- Mg3Cd3S4Se2 (space group C2/m): PBEsol+D3 reciprocal of the direction-averaged inverse hole effective mass 0.616 m_e
- CuCoIrTi (space group F-43m): MS-PBEl average volume per atom 13 Å³ per atom
- Pb2ZnBeAs4 (space group I-42m): MACE-MPA-0 (machine-learned potential) average volume per atom 25 Å³ per atom
- YAuO2 (space group C2/m), keeping the AuBiO2 lattice: r²SCAN effective mass of electrons 0.46 m_e
- CSe2 (space group P42/mnm), started as P41212: rVV10 E − E(P42/mnm) -6.01 meV per atom
- Zn4SiGeO8 (space group C2/m): HSE calculated energy band gap 3.6 eV
- SnHf4S9Se (space group P3m1), at 8 GPa: PBEsol0 calculated smallest direct gap 2.765 eV
- Cu4Ti2ZrHfSi8 (space group I4mm): GGA-PBEsol average volume per atom 14 Å³ per atom
- Sn3Hg6In2Sr4Ge5 (space group Fmm2): r2SCAN+SOC mean density of states in a window of roughly ±0.4 eV centred on E_F 0.260 states/eV per atom
- MnTe (manganese telluride) (space group F-43m), +1.5% biaxial strain in (111), no Poisson relaxation: LDA orbital magnetic moment of the most magnetic element 0.047 μB, energy difference ΔE with respect to the unstrained lattice 3.768 meV per atom, average in-plane stress (tensile positive) 1.151 GPa
- Hf6Sb2As (space group P-62m): PET-OMat-S (machine-learned potential) incompressibility 123 GPa
- PtVS4 (space group P2/m): vdW-DF-C09 mean density of states in a window of roughly ±0.2 eV centred on E_F 0.414 states/eV per atom, degree of spin polarisation around E_F 78.47 %, maximum spin magnetic moment on a single atom 1.181 μB
- IrZr2Si2 (space group Immm): MS1 (remark: doubtful: the average over energy may be far from the value at the Fermi level itself, and can even change the other way) mean density of states in a window of roughly ±0.2 eV centred on E_F 0.508 states/eV per atom
- C6H6Te6 (space group P21/c): rVV10 ΔE_f 0.3 eV/atom
- Ti7W6O30 (space group P3): HSE calculated energy band gap 0.0 eV
- SnMgPb2Se2S2 (space group Pm), keeping the Pb2CdSnSe2S2 lattice: r²SCAN (remark: doubtful: so small a gap may close between the k-points) calculated energy band gap 0.1 eV
- Ir2Co3Si5 (space group C2/m): LDA mean density of states in a window of roughly ±0.2 eV centred on E_F 0.508 states/eV per atom
- C7H9NO2S (space group P1), at 2 GPa: HISS calculated energy band gap 5.2 eV
- Fe2La3O7 (space group I4/mmm): r2SCAN-L net magnetic moment μ 0.6 Bohr magnetons per atom
- PbCaK2Br6 (space group Fm-3m): B3LYP calculated smallest direct gap 4.994 eV
- InGa5B2P8 (space group R3m): GGA-PBEsol ΔE_f -0.2 eV/atom
- Pd3V (space group P63/mmc): GGA-PBEsol ΔE_f -0.3 eV/atom
- C18H10S2 (space group P21/c): DD-PBE0 calculated smallest direct gap 3.858 eV
- Pd3V4Ti2 (space group Fmm2), strained +3% in shear between [010] and [001]: GGA-PBEsol mean density of states in a window of roughly ±0.2 eV centred on E_F 1.325 states/eV per atom, energy difference ΔE with respect to the unstrained lattice 3.437 meV per atom, shear stress 2.535 GPa